1. lanthanum nickel silver silicide LaNiAgSi2 in P4/nmm: PET-OMat-S (machine-learned potential) volume 17.9 Å³ per atom
2. tetragonal scheelite BiVO4, Re_V, 1 in 4: HSE06 hybrid DFT calculated widest gap near the Fermi level 1.597 eV, calculated gap between filled and empty levels 0.000 eV
3. CaNi4B in P6/mmm, Al substituting for B, 1 in 6: r2SCAN meta-GGA density of states within about 0.4 eV of the Fermi level 0.827 states/eV per atom
4. PdAu4In intermetallic in C2/m: r2SCAN meta-GGA volume 17.5 Å³ per atom
5. manganese aluminum fluoride MnAlF5 in Cmcm, Li_Mn, 1 in 6: r2SCAN meta-GGA lattice constant a 3.569 Å, lattice constant b 9.751 Å, lattice constant c 9.437 Å, mean distance from the doped site to its 6 nearest neighbours 2.181 Å, change in volume per atom -2.524 %
6. platinum gold antimonide Pt3AuSb8 in R-3: PET-OMat-S (machine-learned potential) volume 24.1 Å³ per atom
7. AtCl3 in Cmc21: rVV10 formation energy -0.55 eV per atom
8. cadmium mercury selenide CdHg3Se4 in I-42m: Stillinger-Weber (force field) elastic constant C44 25.70 GPa, Poisson's ratio (Hill average) 0.318, longitudinal speed of sound in a polycrystal 3.255 km/s, transverse speed of sound in a polycrystal 1.680 km/s, elastic Debye temperature 184.4 K
9. WMo11 in Immm, neutral Mo vacancy (site 5 of 5), 24-atom cell: optB88-vdW density of states within about 0.4 eV of the Fermi level 0.709 states/eV per atom
10. Ir3Rh intermetallic in I4/mmm, (100) facet, 9.5 Å film: r2SCAN meta-GGA work function 5.51 eV
11. CdHg4SSe4 in I-4m2, (100) facet, 6.4 Å film: DFT (PBEsol) surface energy 0.26 J/m²
12. niobium iron palladium antimonide Nb8Fe2PdSb4 in C2, Ti_Nb, 1 in 16: mTASK density of states within about 0.4 eV of the Fermi level 0.619 states/eV per atom
13. strontium platinum nickel oxide Sr2PtNiO6 in R-3, V_O[0], 40-atom cell, from the pure elements: HSE06 hybrid DFT (remark: doubtful: it includes the strain energy of another functional's geometry) formation energy 0.51 eV
14. tungsten molybdenum chromium nitride WMo2CrN4 in P3m1, C_N (site 5 of 8), 4.17% C: HSE06 hybrid DFT (remark: doubtful: the average over energy may be far from the value at the Fermi level itself, and can even change the other way) density of states within about 0.4 eV of the Fermi level 0.306 states/eV per atom
15. Ti4C2PSe in P-6m2, (11-20) surface, 8.0 Å film: DFT-LDA (remark: doubtful: it includes the strain energy of another functional's geometry) surface energy 2.48 J/m²
16. Zr2ZnC in Cmcm, (001) surface, 4.5 Å film: PET-OMAD-S (machine-learned potential) surface energy 1.66 J/m²